DFT results

When CdO3Zn2 in P3m1, No. 156 is calculated with BEEF-vdW, the ΔEf is -1.30 eV/atom.
We ran PBEsol on N5Nb2V3 in P-6m2, No. 187 and found that its mean atomic volume is 9.3 Å³/atom.